CdTe (110) (F-43m)/Y2S3 (10-1) (P2_1/m) stack
functional: r2SCAN+rVV10
interface separation energy: 0.40 J/m²
smallest cross-interface atomic separation: 2.52 Å
interfacial dipole: 0.29 eV

R-3m NaYS2(10-14) on P-4m2 AlInP2(001) [zincblende (100)]
functional: r2SCAN+rVV10
interface separation energy: 0.91 J/m²
smallest cross-interface atomic separation: 2.72 Å
interfacial dipole: -0.77 eV

TiN (100) (Fm-3m)/ZnAl2Se4 (100) (I-4) stack
functional: r2SCAN+rVV10
remark: this method failed a lab check: work of separation
interface separation energy: 0.34 J/m²

Cd2GeAs4 (001) (Pnma)/TeO2 (100) (P4_12_12) stack
functional: r2SCAN+rVV10
interface separation energy: 0.20 J/m²
smallest cross-interface atomic separation: 2.28 Å
interfacial dipole: 0.51 eV

LaS (100) (Fm-3m)/AlInAs2 (001) (P-4m2) [zincblende (100)] stack
functional: r2SCAN+rVV10
remark: this method failed a lab check: work of separation
interface separation energy: 1.43 J/m²

P4/mmm TaRu(101) on Pnma ThSe2(100)
functional: r2SCAN+rVV10
remark: this method failed a lab check: work of separation
interface separation energy: 1.67 J/m²

BaTiO3 (100) (P4mm)/YNiBi (100) (F-43m) stack
functional: r2SCAN+rVV10
interface separation energy: 1.56 J/m²
smallest cross-interface atomic separation: 1.79 Å
interfacial dipole: 0.05 eV

Li3As (10-11) (P6_3/mmc)/CaSe (100) (Fm-3m) stack
functional: r2SCAN+rVV10
interface separation energy: 0.77 J/m²
smallest cross-interface atomic separation: 2.48 Å
interfacial dipole: -0.48 eV